Simulation summary

Calculations on CoNaKBr4 (P21/m, #11) with r2SCAN+U+rVV10 yield a closest Co–Br contact distance of 2.39 Å, a closest Na–Br contact distance of 2.93 Å and a closest K–Br contact distance of 3.17 Å. Calculations on Sc3RhGa2AlSn2 (Amm2) with r2SCAN yield an optical reflectivity R at 450 nm of 51 %, an optical reflectivity R at 550 nm of 47 %, an optical reflectivity R at 633 nm of 52 % and an optical reflectivity R at 650 nm of 53 %. Calculations on C24H28N4O14 (P1) with r2SCAN+rVV10 shifted to the HSE06 gap yield a refractive index n at 28° from [010] (λ = 589 nm) of 1.56, a 589 nm refractive index for polarization 37° off the c-axis of 1.82 and a principal refractive index at 589 nm (48° from a) of 1.96. Calculations on CoNbGe (F-43m, #216) with r2SCAN yield a 11 component of the elastic stiffness tensor in Voigt notation of 341 GPa, a 12 component of the elastic stiffness tensor in Voigt notation of 122 GPa and a 44 component of the elastic stiffness tensor in Voigt notation of 107 GPa. With r2SCAN, we obtain for RhW3Nb4 (Pmmm, #47) an atomic volume of 17 Å^3/atom. Calculations on Zn8Au2Cu (C2/m, #12) with r2SCAN yield a formation energy of -0.1 eV/atom. Calculations on Rb2Ag2PuTe4 (C2/m) with r2SCAN+rVV10 yield an electron density-of-states effective mass of 5.6 mₑ, an effective DOS N_c (T = 300 K) of 3.3e+20 per cm³, a CB1–CB2 separation within the CBM spin channel of 0.00 eV, a m_h* of 1.1 mₑ, a density of states effective mass of holes of 1.9 mₑ and an effective DOS N_v (T = 300 K) of 6.7e+19 per cm³. With r2SCAN, we obtain for Sn4Zn4Ca3 (Immm, #71) a zz component of the Zn electric-field-gradient tensor in its principal axis system of 2.33 ×10²¹ V/m², an EFG asymmetry parameter η at the Zn site of 0.99, an absolute value of eQV_zz/h at the zinc nucleus of 6.87 MHz and a maximum zinc nuclear quadrupole resonance (NQR) frequency of 1.82 MHz. Calculations on Pt8Mn2P (P4/mmm, #123) with r2SCAN yield an optical dielectric constant (real part, 633 nm) of -3.5 and an imaginary permittivity ε″ at 633 nm of 28. Calculations on PaTl2NaTe4 (P2/m, #10) with r2SCAN+rVV10 yield an average QTAIM charge of Na of 0.84 e, an average QTAIM charge of Tl of 0.48 e, an average QTAIM charge of Pa of 1.88 e and an average QTAIM charge of Te of -0.92 e. With r2SCAN, we obtain for Cr8Cu3GeS16 (R3m, #160) a bulk modulus B_0 of 95 GPa. Calculations on ordered CaAuIn1.5Ga0.5 (Cm, #8) with r2SCAN yield a n(Au 5d) per atom summed over filled states of 9.6, a barycentre of the filled part of the Au 5d band referenced to the Fermi energy of -5.15 eV, a n(In 5s) per atom summed over filled states of 1.3, a barycentre of the filled part of the In 5s band referenced to the Fermi energy of -5.77 eV, a n(In 5p) per atom summed over filled states of 2.5 and a barycentre of the filled part of the In 5p band referenced to the Fermi energy of -2.91 eV. Calculations on In4NiSc5 (P4/mmm, #123) with r2SCAN yield an unscreened intraband plasma energy of 4.00 eV, a lowest of the three principal unscreened plasma energies of 3.50 eV, a lowest plasmon energy of 13.05 eV, a solar-weighted absorptance of an optically thick sample of 47 %, a luminous transmittance of a 10 nm thick film of 27 % and a width of the photon-energy range with hyperbolic dispersion of 0.00 eV. With r2SCAN+rVV10, we obtain for NaGeAsSe3 (P21/m, #11) a formation energy of -0.5 eV/atom. With r2SCAN, we obtain for Y3As2Se (Immm, #71) a mean Bader atomic volume of yttrium of 15.7 Å^3, a mean Bader atomic volume of arsenic of 33.6 Å^3 and a mean Bader atomic volume of selenium of 32.1 Å^3. Calculations on 121Sb Mössbauer spectroscopy of Ba2SbI (R-3m, #166) with r2SCAN+rVV10 yield an isomeric shift of Sb referred to InSb of 1.16 mm/s, an e²qQ for Sb of -2.14 mm/s, a zz component of the Sb electric-field-gradient tensor in its principal axis system of 4.88 ×10²¹ V/m² and an EFG asymmetry parameter η at the Sb site of 0.00. Calculations on BaCuSe2O6 (P21/c, #14) with r2SCAN+U yield a n(Ba 5p) per atom summed over filled states of 6.0, an occupied Ba 5p band center relative to the valence band maximum of -10.80 eV, a n(Cu 3d) per atom summed over filled states of 9.2, an occupied Cu 3d band center relative to the valence band maximum of -3.45 eV, a n(Se 4p) per atom summed over filled states of 2.2 and an occupied Se 4p band center relative to the valence band maximum of -5.03 eV. Calculations on scheelite-type Mo2LaNaO8 (I-4, #82) with HSE06 yield a calculated band gap E_g of 5.0 eV. With HSE06, we obtain for Sc2IO6 (P42/mnm, #136) a calculated band gap E_g of 0.0 eV. Calculations on RuTeSe (P21/c, #14) with r2SCAN with spin–orbit coupling yield a VB spin splitting of 0.00 meV, a spin-splitting parameter α of the valence band of 0.00 eV Å, a magnitude of the conduction-band spin splitting of 0.00 meV and a SOC-induced spin-splitting parameter α (conduction band) of 0.00 eV Å. With r2SCAN, we obtain for PdMg3Ca (Cmmm, #65) a CIELAB lightness L* of 89, a CIELAB red-green coordinate a* of 0.00, a CIE b* of 4 and a C* value in CIELAB color space of 4. With r2SCAN, we obtain for Ag2PtCa4 (R-3m, #166) an unscreened intraband plasma energy of 3.47 eV, a lowest of the three principal unscreened plasma energies of 3.26 eV, a lowest plasmon energy of 9.99 eV, a localized surface plasmon resonance quality factor −ε_1/ε_2 at 633 nm of 0.91, a solar-weighted absorptance of an optically thick sample of 33 % and a luminous transmittance of a 10 nm thick film of 50 %. With r2SCAN, we obtain for SnRh3Sr3 (Cmcm, #63) a calculated band gap in the presence of spin-orbit coupling of 0.00 eV. With r2SCAN, we obtain for AgTi2S4 (Fd-3m) a d ln M/d ln V of 2.38 and a bulk modulus of 87.3 GPa. With r2SCAN+U, we obtain for CoNiLiF6 (P42nm, #102) a calculated band gap E_g of 1.9 eV. Calculations on CuEr2Ge6 (Amm2, #38) with r2SCAN yield a width of the photon-energy range with hyperbolic dispersion of 0.00 eV and an avg. Im ε_inter for λ from 800 to 2500 nm of 53. Calculations on YLuO3 (P63/mmc, #194) with r2SCAN shifted to the HSE06 gap yield a refractive index perpendicular to the c axis at 589 nm of 1.96 and a refractive index n in the crystallographic c direction at λ = 589 nm of 1.90. With r2SCAN, we obtain for Mo2LaB6 (Immm, #71) a 44 component of the elastic stiffness tensor in Voigt notation of 183 GPa, a 55 component of the elastic stiffness tensor in Voigt notation of 180 GPa and a 66 component of the elastic stiffness tensor in Voigt notation of 210 GPa. Calculations on LaRhPt2 (R-3m) with r2SCAN yield a CIELAB lightness L* of 82, a CIELAB red-green coordinate a* of 1, a CIE b* of 3 and a C* value in CIELAB color space of 3. With r2SCAN, we obtain for Ba2SrGe6 (Immm) a zz component of the Ba electric-field-gradient tensor in its principal axis system of -6.33 ×10²¹ V/m², an EFG asymmetry parameter η at the Ba site of 0.32, an absolute value of eQV_zz/h at the barium nucleus of 36.1 MHz, a maximum barium nuclear quadrupole resonance (NQR) frequency of 18.4 MHz, a zz component of the Sr electric-field-gradient tensor in its principal axis system of -0.89 ×10²¹ V/m² and an EFG asymmetry parameter η at the Sr site of 0.23. With r2SCAN+rVV10, we obtain for AmTl3S3 (P21/m, #11) a n(S 3p) per atom summed over filled states of 4.5 and a barycentre of the filled part of the S 3p band referenced to the Fermi energy of -2.66 eV. With r2SCAN, we obtain for Co6Mn5Mo (Immm, #71) a Mo 4d partial density of states at the Fermi level per eV per Mo atom of 0.70, a Mn 3d partial density of states at the Fermi level per eV per Mn atom of 0.41 and a Co 3d partial density of states at the Fermi level per eV per Co atom of 0.36.